Crystal; Space group; Case; Theory; Strain energy [meV/atom]; Average in-plane stress (tensile positive) [GPa]
Ge3Si3N8; R3; -1.6% biaxial strain in the (10-10) plane; PET-OMat-S (machine-learned potential); 7.561; -7.192